{"compound": "ordered Cd0.4Hg0.4Zn0.2Se0.8S0.2", "space_group": "Cm", "method": "TM", "remark": "doubtful: it includes the strain energy of another functional's geometry", "energy of mixing from Cd2Hg2ZnS5 and Cd2Hg2ZnSe5 in the Cm structure [meV/atom]": 3.033}